Calculated properties

Q: What does optB88-vdW give for ordered Hf<sub>0.25</sub>Zr<sub>0.75</sub>As<sub>0.125</sub>P<sub>0.875</sub> [P4/mmm, No. 123] (distant pair) (remark: doubtful: it includes the strain energy of another functional's geometry)?
A: The pairwise interaction energy ΔE<sub>int</sub> (positive = repulsive) is 0.077 eV.

Task: estimate the vdW-DF2 result for In<sub>2</sub>Al<sub>5</sub>GeSb<sub>6</sub> [P1, No. 1] (two dopants in close proximity) (remark: doubtful: it includes the strain energy of another functional's geometry).
Answer: pairwise interaction energy ΔE<sub>int</sub> (positive = repulsive) 0.063 eV

Q: What does PET-OMat-S (machine-learned potential) give for Sr<sub>3</sub>V<sub>2</sub>AsO<sub>7</sub> [Cm, No. 8] (two dopants in close proximity)?
A: The pairwise interaction energy ΔE<sub>int</sub> (positive = repulsive) is -2.657 eV.

Task: estimate the optB86b-vdW result for In<sub>6</sub>SnP<sub>4</sub>As<sub>2</sub>Sb [C2, No. 5] (pair arrangement: intermediate) (remark: doubtful: it includes the strain energy of another functional's geometry).
Answer: pairwise interaction energy ΔE<sub>int</sub> (positive = repulsive) -0.001 eV

Task: estimate the HSE06 result for Hf9Zr13Ta2N24 [P31m] (close pair) (remark: doubtful: it includes the strain energy of another functional's geometry).
Answer: pairwise interaction energy ΔE<sub>int</sub> (positive = repulsive) 0.066 eV

Q: What does BEEF-vdW give for Na<sub>6</sub>Ca<sub>3</sub>Ge<sub>3</sub>Se<sub>2</sub>Br<sub>16</sub> [P1, No. 1] (two dopants in close proximity) (remark: doubtful: it includes the strain energy of another functional's geometry)?
A: The pairwise interaction energy ΔE<sub>int</sub> (positive = repulsive) is -1.151 eV.

Task: estimate the PBEsol result for Pb<sub>6</sub>SnPTe<sub>6</sub> [P1, No. 1] (distant pair) (remark: doubtful).
Answer: pairwise interaction energy ΔE<sub>int</sub> (positive = repulsive) 0.125 eV

Task: estimate the r²SCAN+D3(BJ) result for Cd4AlZn7S12 [P3m1] (far pair) (remark: doubtful: this method may have relaxed the cell to another structure than the given one).
Answer: pairwise interaction energy ΔE<sub>int</sub> (positive = repulsive) -0.460 eV